crystal  space group  case  method  remark  result
D022 titanium trialuminide  -  As substituting for Al (site 1 of 2), 1 in 27  HSE  -  DOS within ~0.4 eV of E$_F$ 0.287 states/eV per atom
calcium ruthenium oxide Ca$_2$Ru$_2$O$_7$  #227  Re substituting for Ru, 1 in 8  HSE  doubtful: the cells may be in different spin or electronic states, so their differences needn't come from the stated change  DOS within ~0.4 eV of E$_F$ 0.048 states/eV per atom; net spin magnetic moment per cell 5 Bohr magnetons
Ga$_8$N$_3$P$_3$Sb$_2$  #1  Si substituting for N (site 3 of 3), 1 in 6  HSE  -  DOS within ~0.4 eV of E$_F$ 0.071 states/eV per atom
In2 Ni1 Rh4 Zn1  P4/mmm  -  GGA-PBEsol  -  DOS within ~0.4 eV of E$_F$ 0.731 states/eV per atom; spin polarization near the Fermi level -35.58 %; largest atomic spin magnetic moment 0.892 Bohr magnetons
skutterudite SrPt$_4$Ge$_{12}$  -  -  GGA-PBEsol  -  DOS within ~0.4 eV of E$_F$ 0.479 states/eV per atom
Pt-Ga-Cu compound Pt$_8$GaCu$_7$  #12  middle pair  r²SCAN  -  DOS within ~0.4 eV of E$_F$ 0.445 states/eV per atom
Ta-V compound Ta$_{12}$V  #166  neutral vacant Ta site (16-fold site), 52-atom cell  r²SCAN+D3(BJ)-ATM  -  DOS within ~0.4 eV of E$_F$ 0.939 states/eV per atom
titanium molybdenum tantalum silicide TiMo$_2$TaSi$_4$  #25  neutral vacant Si site (next to 4 Mo, 6 Si, 1 Ta and 1 Ti), 32-atom cell  BLYP  -  DOS within ~0.4 eV of E$_F$ 0.575 states/eV per atom